DFT results

Within optB88-vdW, Sn2BaF6 (Immm, No. 71) is found to have a theoretical band gap of 3.61 eV.

Within DFT-LDA, ZrSi (Pm-3m, No. 221) is found to have a density of states within about 0.2 eV of the Fermi level of 1.366 states/eV per atom, a mean Fermi velocity of 3.251 10⁵ m/s and an energy relative to the Cmcm structure of 601.9 meV/atom.